## α-Ga4GeO8 [C2/m], Ge on Ga's site, site 4i at 0.46 0 0.28, in the growth that favours it most
r2SCAN with HSE06 band edges results
defect formation enthalpy with the Fermi energy at midgap: -0.76 eV